LDA predicts that monoclinic Sn₃ZrSe₂S₆ (space group C2/m, no. 12) has a ZrSn₃Se₈–ZrSn₃S₈ mixing energy (P3̄m1 endmembers as reference) of 8.326 meV per atom.